Calculated properties

BaIn₃Ir₂ (Cmcm)
functional: DFT (r2SCAN)
electrons per atom (filled shells, Ba 5p): 5.9
band centre from the Fermi level (filled shells, Ba 5p): -14.02 eV
electrons per atom (filled shells, Ir 5d): 8.2
band centre from the Fermi level (filled shells, Ir 5d): -2.33 eV
electrons per atom (filled shells, In 5s): 1.2
band centre from the Fermi level (filled shells, In 5s): -6.15 eV

AlF₄In (I4/mcm)
functional: DFT (r2SCAN)
electrons per atom (filled shells, F 2p): 5.7
band centre from the valence band top (filled shells, F 2p): -4.37 eV

C12H16Cu3N16O2 (C2/m)
functional: r2SCAN+rVV10
electrons per atom (filled shells, N 2p): 3.0
band centre from the valence band top (filled shells, N 2p): -5.40 eV
electrons per atom (filled shells, H 1s): 0.7
band centre from the valence band top (filled shells, H 1s): -6.21 eV

F₂OSeY₂ (P6₃/m)
functional: DFT (r2SCAN)
electrons per atom (filled shells, F 2p): 5.6
band centre from the valence band top (filled shells, F 2p): -5.63 eV

Au₂BiSb₂ (R3̄m)
functional: r2SCAN+rVV10
electrons per atom (filled shells, Sb 5s): 1.8
band centre from the Fermi level (filled shells, Sb 5s): -9.46 eV
electrons per atom (filled shells, Sb 5p): 3.4
band centre from the Fermi level (filled shells, Sb 5p): -3.36 eV

zinc tin antimonide (ZnSnSb₂) (P4̄m2)
functional: r2SCAN+rVV10
electrons per atom (filled shells, Zn 3d): 10
band centre from the Fermi level (filled shells, Zn 3d): -7.35 eV
electrons per atom (filled shells, Sn 5s): 1.4
band centre from the Fermi level (filled shells, Sn 5s): -8.11 eV
electrons per atom (filled shells, Sn 5p): 2.4
electrons per atom (filled shells, Sb 5s): 1.7

Ac₂LaNpO₈ (P2/m)
functional: DFT (r2SCAN)
electrons per atom (filled shells, La 5d): 1.1
band centre from the valence band top (filled shells, La 5d): -1.94 eV
electrons per atom (filled shells, La 4f): 0.2
band centre from the valence band top (filled shells, La 4f): -0.88 eV
electrons per atom (filled shells, Ac 6d): 1.1
band centre from the valence band top (filled shells, Ac 6d): -2.37 eV

Ge₄InRhY₄ (C2/m)
functional: DFT (r2SCAN)
electrons per atom (filled shells, Y 4d): 2.1
band centre from the Fermi level (filled shells, Y 4d): -2.47 eV
electrons per atom (filled shells, Rh 4d): 8.4
band centre from the Fermi level (filled shells, Rh 4d): -2.82 eV
electrons per atom (filled shells, In 5s): 1.1
band centre from the Fermi level (filled shells, In 5s): -6.17 eV

C₃Ga₃Ta₄Ti₂ (C2/c)
functional: DFT (r2SCAN)
electrons per atom (filled shells, Ga 4p): 2.3
band centre from the Fermi level (filled shells, Ga 4p): -3.24 eV
electrons per atom (filled shells, C 2p): 3.3
band centre from the Fermi level (filled shells, C 2p): -4.79 eV

Ba₂O₆RhSc (Fm3̄m)
functional: DFT (r2SCAN)
electrons per atom (filled shells, Ba 5p): 5.9
band centre from the Fermi level (filled shells, Ba 5p): -11.00 eV
electrons per atom (filled shells, Sc 3d): 1.3
band centre from the Fermi level (filled shells, Sc 3d): -3.31 eV
electrons per atom (filled shells, Rh 4d): 6.7
band centre from the Fermi level (filled shells, Rh 4d): -4.36 eV

MgCu2P4 (Fddd)
functional: DFT (r2SCAN)
electrons per atom (filled shells, Cu 3d): 9.7
band centre from the valence band top (filled shells, Cu 3d): -3.22 eV
electrons per atom (filled shells, P 3p): 3.9
band centre from the valence band top (filled shells, P 3p): -4.55 eV

CsKNpF6 (P-31c)
functional: r2SCAN+U
electrons per atom (filled shells, Cs 5p): 6.0
band centre from the valence band top (filled shells, Cs 5p): -6.66 eV
electrons per atom (filled shells, K 3p): 6.0
band centre from the valence band top (filled shells, K 3p): -11.83 eV
electrons per atom (filled shells, Np 6d): 1.2
band centre from the valence band top (filled shells, Np 6d): -4.22 eV

Mo₅NbW₆ (Immm)
functional: DFT (r2SCAN)
electrons per atom (filled shells, Nb 4d): 4.3
band centre from the Fermi level (filled shells, Nb 4d): -2.74 eV
electrons per atom (filled shells, W 5d): 4.8
band centre from the Fermi level (filled shells, W 5d): -2.94 eV
electrons per atom (filled shells, Mo 4d): 5.2
band centre from the Fermi level (filled shells, Mo 4d): -2.99 eV

AgCa₃Pd₂ (Cmmm)
functional: DFT (r2SCAN)
electrons per atom (filled shells, Pd 4d): 9.7
band centre from the Fermi level (filled shells, Pd 4d): -2.76 eV
electrons per atom (filled shells, Ag 4d): 9.9
band centre from the Fermi level (filled shells, Ag 4d): -5.19 eV

CeCl₈K₂ (C2/m)
functional: r2SCAN+rVV10
electrons per atom (filled shells, K 3p): 6.0
band centre from the valence band top (filled shells, K 3p): -11.41 eV
electrons per atom (filled shells, Ce 5d): 2.0
electrons per atom (filled shells, Ce 4f): 1.0
band centre from the valence band top (filled shells, Ce 4f): -0.96 eV
electrons per atom (filled shells, Cl 3p): 5.3

Pd₉Te₂Ti (P4/mmm)
functional: DFT (r2SCAN)
electrons per atom (filled shells, Te 5p): 3.9
band centre from the Fermi level (filled shells, Te 5p): -4.95 eV

Pd2OF2 (I41/amd)
functional: DFT (r2SCAN)
electrons per atom (filled shells, Pd 4d): 8.5
band centre from the valence band top (filled shells, Pd 4d): -1.60 eV
electrons per atom (filled shells, O 2p): 4.8
band centre from the valence band top (filled shells, O 2p): -5.22 eV
electrons per atom (filled shells, F 2p): 5.6
band centre from the valence band top (filled shells, F 2p): -4.52 eV

InIr4Te8 (F-43m)
functional: r2SCAN+rVV10
electrons per atom (filled shells, In 5s): 1.2
band centre from the Fermi level (filled shells, In 5s): -6.20 eV
electrons per atom (filled shells, In 5p): 1.8
electrons per atom (filled shells, Ir 5d): 8.1
band centre from the Fermi level (filled shells, Ir 5d): -2.68 eV
electrons per atom (filled shells, Te 5s): 1.8

La3CuAl2O9 (P-3m1)
functional: DFT (r2SCAN)
electrons per atom (filled shells, Al 3p): 0.6
band centre from the valence band top (filled shells, Al 3p): -4.29 eV
electrons per atom (filled shells, O 2p): 5.0
band centre from the valence band top (filled shells, O 2p): -2.49 eV

In₂La₆Ru (P6̄2m)
functional: DFT (r2SCAN)
electrons per atom (filled shells, In 5s): 1.2
band centre from the Fermi level (filled shells, In 5s): -5.23 eV
electrons per atom (filled shells, In 5p): 2.1
band centre from the Fermi level (filled shells, In 5p): -1.20 eV

β-Mg₂₄Y₅
functional: DFT (r2SCAN)
electrons per atom (filled shells, Y 4d): 2.7
band centre from the Fermi level (filled shells, Y 4d): -1.22 eV

Ga₄La₂MgZn₃ (P4̄m2)
functional: DFT (r2SCAN)
electrons per atom (filled shells, La 5d): 2.4
band centre from the Fermi level (filled shells, La 5d): -2.12 eV
electrons per atom (filled shells, La 4f): 0.2
band centre from the Fermi level (filled shells, La 4f): -1.46 eV
electrons per atom (filled shells, Zn 3d): 9.9
band centre from the Fermi level (filled shells, Zn 3d): -7.46 eV

C₆H₆Cl₂KNO₃S (P2₁/c)
functional: r2SCAN+rVV10
electrons per atom (filled shells, K 3p): 6.0
band centre from the valence band top (filled shells, K 3p): -11.63 eV
electrons per atom (filled shells, C 2p): 2.8
band centre from the valence band top (filled shells, C 2p): -4.81 eV
electrons per atom (filled shells, O 2p): 4.9
band centre from the valence band top (filled shells, O 2p): -3.62 eV

AuBa₂Pd₃Sb₄ (P4̄m2)
functional: r2SCAN+rVV10
electrons per atom (filled shells, Sb 5s): 1.7
band centre from the Fermi level (filled shells, Sb 5s): -9.48 eV
electrons per atom (filled shells, Sb 5p): 3.8
band centre from the Fermi level (filled shells, Sb 5p): -3.11 eV